DFT results

crystal, space group, case, theory, result
indium bismuthide, F-43m, -, r2SCAN+rVV10, bulk modulus 38 GPa
CaZn2CoTe4, Pnma, -, DFT (r2SCAN), volume 30.0 Å^3/atom
AlBN2, P2_1, -, DFT (r2SCAN), volume 9.3 Å^3/atom
Ca3SnO4, Amm2, -, DFT (r2SCAN), net magnetic moment μ 0.00 Bohr magnetons per atom
MgFeO2, Fddd, -, r2SCAN+U, formation energy -2.23 eV atom⁻¹
Sr2Cu2IrO5, Cmce, -, DFT (r2SCAN), formation energy -1.65 eV atom⁻¹
RbLu(NO3)4, P-42_1c, (001) surface, DFT (r2SCAN), surface energy per unit area 0.09 J/m²
MnOsB2, P-6m2, -, DFT (r2SCAN), net magnetic moment μ 0.00 Bohr magnetons per atom
PrZn3, Pnma, -, DFT (r2SCAN), volume 19.6 Å^3/atom
Rh2Sn6Ge, C2/m, -, DFT (r2SCAN), density 8.24 g/cc; E_compound − E_competing phases 73 meV atom⁻¹; atomisation energy per atom 4.01 eV atom⁻¹; D(EF) 0.27 per eV per atom
WGa9, Cm, -, DFT (r2SCAN), density 6.93 g/cc; E_compound − E_competing phases 73 meV atom⁻¹; atomisation energy per atom 3.32 eV atom⁻¹; D(EF) 0.17 per eV per atom
Li2Ti3VN6, C2/m, -, DFT (r2SCAN), formation energy -1.46 eV atom⁻¹
FeMo2O4, I41/amd, -, hybrid DFT (HSE06), HSE06 mean altermagnetic band splitting 0.059 eV
V4Mn2C5, C2/m, "double counting: fixed, bands: pbesol, kelvin: 600", "PBEsol+DMFT at 600 K with a fixed double counting, paramagnetic", calculated paramagnetic-phase band gap from dynamical mean-field theory 0.0 eV; maximum persistent local magnetic moment along one axis in the paramagnetic state (DMFT) 1.61 μB; largest unscreened (instantaneous) local moment along one axis within DMFT 2.42 μB
BeNi4Al6SiO16, I-42d, "plane: (0 0 1), along: 1 0 0", DFT (r2SCAN), τ_ideal on (001) along [100] 28.2 GPa; shear strain at peak stress 28 %
ScCuSn, F-43m, -, DFT (r2SCAN), bulk modulus 94 GPa